Calculations on the protonolysis reaction MoBr4 + (CH3)3CNH2 → Mo((CH3)3CNH)Br3 + HBr in the gas phase with PW6B95-D3(BJ)//ωB97X-D3(BJ) (remark: the same calculation in ωB97M-V missed its lab check on transition metals' reaction enthalpies) yield a reaction enthalpy at 298 K of 19.2 kJ/mol.
With RPBE on rescaled r²SCAN geometries, we obtain for bromine trapped by the tantalum vacancy in ditantalum nitride (#162) (remark: not checked against measurements; the lowest interstitial has a host atom off its site, which may take a high barrier to reach; in the undisturbed crystal it would dissolve less, bind to vacancies more strongly and perhaps move faster; the small cell strains the interstitial, raising its energy) a log10 of the vacancies per host atom needed to trap half of the Br (100 °C) of -75.9, a log10 of the vacancies per host atom needed to trap half of the Br (400 °C) of -42.1 and a log10 of the vacancies per host atom needed to trap half of the Br (800 °C) of -26.5.
With DFT (r2SCAN), we obtain for TiRuP (#189) (remark: not checked against measurements; the lattice has imaginary phonons at 295 K in one or more functionals) a Fermi surface area summed over both spins of 20.6 Å⁻², a mean Fermi velocity of 2.16 ×10⁵ m/s and a density of states at the Fermi level of 1.06 states/(eV atom).
Calculations on the As-B pair (AsGa–BGa) in ZB gallium arsenide (charge +1, spin 1/2, about Cs symmetry, nucleus: Ga with 4 As at 2.45 to 2.49 Å, 5.72 Å from the atom with the most spin) with hybrid DFT (HSE06) (remark: the isotropic part lacks core polarization) yield an isotropic ⁶⁹Ga hyperfine coupling a of 109 MHz and an axial ⁶⁹Ga hyperfine coupling b (A∥ = a + 2b) of 5.07 MHz.
With HSE06 (partly with r²SCAN force constants) + T-matrix and Boltzmann transport, we obtain for a substitutional Cd impurity at the Si site (CdSi) in β-silicon nitride (#176) (charge state -2, free-carrier scattering neglected, directionally averaged) (remark: the same calculation in r2SCAN missed its lab check on dopants that give free carriers; the defect's scattering is probably a little low; rough, as it's largely extrapolated to long waves; this method makes the pure crystal's conductivity far too high) a lattice thermal conductivity at 300 K (1e21 defects/cm³) of 17.3 W/(m K).
Calculations on the band of the Si-Cl stretch of Cl bonded to Si (one mode per cell) at the reacting site before the step Cl* + H* → HCl(g) (at the two atoms of one dimer (Si-Cl and Si-H)) on otherwise clean Si0.75Ge0.25(001)-2×1 (cell area 2.4 nm²) with r²SCAN+rVV10 (remark: not checked against measurements) yield an infrared intensity (per cell, field normal to the surface) of 24 km/mol.
With hybrid DFT (HSE06), we obtain for a Mo interstitial (Mo_i) in ordered inverse spinel zinc orthostannate (#91) (remark: a lower state may be missing; the guest may have taken a host atom's site; this method missed its lab check on levels) a zero phonon line (hole capture at charge +3) of 1.80 eV, a relaxation energy (hole capture at charge +3) of 1.03 eV, a mean phonon energy (hole capture at charge +3) of 67 meV, a lower bound on the Huang Rhys factor (hole capture at charge +3) of 15.4, a classical barrier to nonradiative capture (hole capture at charge +3) of 0.14 eV and an emission peak if radiative (hole capture at charge +3) of 0.77 eV.
Calculations on Si3H8(ads) → SiH3SiHSiH3(ads) + H(ads) on C54 TiSi2(111) (Si termination, N(CH3)2 precoverage 3.7 nm⁻²) (surface cell area 1.36 nm²) with harmonic transition-state theory on RPBE//rev-vdW-DF2 (remark: the layer rearranges into a higher form than its reference, and a lower one may exist; any barrier to entering the layer is left out) yield a log10 of the reaction probability per collision from the gas (300 °C, if the layer doesn't block it) of -21.5.
With RPBE//rev-vdW-DF2, we obtain for the reaction Ni(CO)4* → Ni(CO)3* + CO* on Ni-terminated δ-Ni2Si(100) (axes b < a < c) precovered with 2.9 N(CH3)2 per nm² (surface cell area 1.05 nm²) (remark: the layer rearranges into a higher form than its reference, and a lower one may exist; an adsorbed state may be short-lived; it may split as it lands; the saddle is mainly another motion than the bond's breaking; the reactant is unbound in this method, so this means little; the top lies below the separated reactants or products) an activation barrier from the adsorbed reactant of -0.01 eV.
With DFT (r2SCAN), we obtain for interfacial Co in the Ir(111)/N-TaN(0001) coincidence interface (N-terminated TaN, WC structure type) (one impurity atom per 1.02 nm², near-coincidence match of 16:13 surface cells, in-plane rotation 13.9°, misfit accommodated by straining TaN 2.7% and 2.7%) (remark: not checked against measurements; an idealized interface, with no sites tried inside the TaN; the fracture surfaces are metastable) a free-surface segregation energy from a substitutional site in bulk Ir (negative if bound) (solute on the TaN fracture surface) of -0.07 eV.
Calculations on the band of the symmetric N-C stretch of CH3 bonded to N (one mode per cell) at the reacting site before the step O-H* + (O)2Hf(C5H5)(NMe2)* → (O)3Hf(C5H5)* + HNMe2 (earlier: HfCp(NMe2)3 binds at O-H and loses NMe2 as HNMe2, then the grafted group loses NMe2 as HNMe2 to another O-H) on OH-terminated amorphous SiO2 (4.1 OH nm⁻²) (cell area 1.5 nm²) with DFT (PBEsol) (remark: one small patch, and a learned potential made the glass) yield a mean length of the stretching bonds of 1.449 Å.
With DFT (r2SCAN), we obtain for diffusion of the pair of substitutional Cu and a vacancy on Ti sites along the Σ3 (111)[1-10] symmetric tilt grain boundary in rock-salt TiN (remark: not checked against measurements) a migration barrier (along [1-10]) of 3.01 eV, a migration barrier (along [11-2]) of 3.01 eV, a migration barrier in the easiest direction minus the bulk's of 0.10 eV and a migration barrier in the easiest direction minus the bulk's, plus the segregation energy of 0.29 eV.
Calculations on Be on N's site in HfN (Fm-3m) (rich limits set by the pure elements or spontaneous vacancies, ignoring other compounds) with DFT (r2SCAN) (remark: not checked against measurements) yield a solution energy (Hf-rich, Be from bulk Be) of 1.05 eV and a solution energy (N-rich, Be from bulk Be) of 1.94 eV.
Calculations on an O atom (bonded to 3 In and 1 Zn at 2.01 to 2.26 Å) in amorphous multicomponent oxide with In, Ga and Zn cations in a mole ratio of 2:3:1 (quenched sample no. 3, free of defects) with LAK on r²SCAN geometries (remark: such values missed their lab check; a learned potential made the glass) yield a quadrupole coupling C_Q of ¹⁷O of -1.61 MHz.
With DFT (r2SCAN), we obtain for H interstitial in amorphous Sn-Zn-O (Sn:Zn = 1:1) (O–(1 Sn, 2 Zn) sites, mean value) (remark: a learned potential made the glass; not checked against measurements) an energy relative to the average O site (charge +1) of -0.38 eV.
With B3LYP-D4/C-PCM, we obtain for HF2⁻-mediated Si–O bond scission in the SiO2 model cluster Si(OH)3-OSi(OH)2F in water (with 3 extra explicit water molecules and 1 M etchant, via an associative route) (remark: this method missed its lab check) a Gibbs energy rise at 25 °C (between the two points that set ωB97M-V's barrier) of 60.1 kJ/mol.
With HSE06 ΔSCF on r²SCAN geometries, we obtain for the Ge-Ge pair (GeY–GeY) in cubic yttria (charge 0, on the Y site with 6 O at 2.25 to 2.33 Å and the Y site with 6 O at 2.28 Å, atom: Ge with 3 O at 1.91 to 2.04 Å, part of the defect) (remark: such values missed their lab check) a core-level Ge 2p binding-energy shift (relative to Ge on Y's site at charge +1) of -1.79 eV.
With hybrid DFT (HSE06), we obtain for O vacancy with added S near the amorphous HfO2/amorphous InGaZnO4 interface (in the amorphous HfO2, 0.0 Å away from interface 1) (remark: one site in one model) a net spin moment (charge state +4) of 0.00 μB, a length of the S atom's shortest bond, to O (charge state +4) of 1.551 Å and an intrinsic atomic orbital (IAO) charge of the S atom (charge state +4) of 1.03 e.
Calculations on the Y-vacancy pair (YZr–VO) in monoclinic zirconium dioxide (#14) (charge-state-specific ground-state geometry) with DFT (r2SCAN) (remark: not checked against measurements) yield a transition level above valence band (0/-1) of 3.75 eV, a pressure coefficient of the transition level's height above the valence band (0/-1) of 5 meV/GPa and a pressure coefficient of the transition level's depth below the conduction band (0/-1) of -5 meV/GPa.
With HISS, we obtain for an interstitial H atom near the interface of an Al2O3 layer on Si(001) (0.0 Å into the amorphous Al2O3 from interface 2, the lower (001) face of Si against Al2O3, bonded to 1 Si at charge +1, bonded to 1 Si at charge -1) (remark: one site in one model; the same calculation in HSE06 missed its lab check) a transition level above valence band of Si (+1/-1) of 0.40 eV.
With hybrid DFT (HSE06), we obtain for the La-P pair (LaHf–PSi) in hafnon (hafnium silicate) (spin-1/2 center with charge -1 and roughly C1 symmetry) (remark: this charge is never the stable one) a net spin on all the Hf atoms of 0.04 electrons, a net spin on all the La atoms of 0.00 electrons, a net spin on all the O atoms of 0.47 electrons, a net spin on all the P atoms of 0.49 electrons and a net spin on all the Si atoms of 0.01 electrons.
With DD-r²SCAN, we obtain for a substitutional La impurity at the Ca site (LaCa) in calcium fluoride (#225) (overall spin moment 0 μB when the defect charge is -1, 1 μB when it is -2) (remark: such values missed their lab check) an emission width at 0 K (hole capture at charge -2) of 0.56 eV.
Calculations on the reaction Si-Si + HCl → Si-Cl + H-Si of one molecule with one Si-Si bond in hydrogenated amorphous silicon, with 10% H (modelled as H12Si108) (mean over 3 typical bonds) with PBE0-D3(BJ) on r²SCAN+rVV10 geometries (remark: the same calculation in r2SCAN+rVV10 missed its lab check on reaction energies; a learned potential made the glass; some cells of the glass have a lower form; many such bonds gave no path; at some sites the attacked bond doesn't fully break) yield a reaction energy (from the free gas and the empty glass, negative if favourable) of 0.20 eV.
Calculations on the reactant complex of the gas-phase abstraction Cu(Me-amd) + H → Cu(CH3NC(CH3)NCH2) + H2 (doublet; Me-amd: N,N'-dimethylacetamidinate) with PBE0-D3(BJ)//ωB97X-D3(BJ) (remark: not checked against measurements) yield an enthalpy at 298 K relative to the separated reactants of -191.2 kJ/mol.